Calculated properties

We ran DFT (PBEsol) on Cs3TeO4F in P-43m and found that its mean atomic volume is 26 A^3/atom.

We ran DFT (r2SCAN) on Ti3W in Cmcm and found that its ρ is 8.226 g/cm3, its mean distance to the closest neighbouring atom is 2.707 angstrom, its lattice parameter a is 6.650 angstrom, its b is 8.984 angstrom, its unit cell dimension c is 4.426 angstrom and its average of the 8 shortest interatomic distances from the Ti site is 2.800 angstrom.

We ran hybrid DFT (HSE06) on Mg2BeHg3Te6 in P3m1 (fixed Mg2BeCd3Te6 cell) and found that its calculated band gap is 0.7 eV.

We ran LDA (VWN) on VW in Cmmm and found that its density of states N(E) averaged over approximately EF ± 0.2 eV is 0.914 states/eV per atom, its average band velocity magnitude at EF is 5.049 10⁵ m/s, its free-carrier plasma energy averaged over all directions is 7.263 eV and its product of resistivity and electron mean free path, averaged over directions is 5.974 10⁻¹⁶ Ω m².

We ran HSE06+D3(BJ) on SiTe2 in P21/c and found that its calculated Eg^dir is 1.912 eV.

When PdAuAgSn2 in P3m1 (on the lattice of PdAuCuSn2) is calculated with DFT (r2SCAN), the product of resistivity and electron mean free path along the c direction is 21.77 10⁻¹⁶ Ω m².

When K2PI5 in I4mm is calculated with SevenNet-l3i5 (machine-learned potential), the mean atomic volume is 44 A^3/atom.

When Ba5AsP7 in Cm (on the lattice of Ca5AsP7) is calculated with evGW0@r²SCAN, the calculated band gap is 0.8 eV.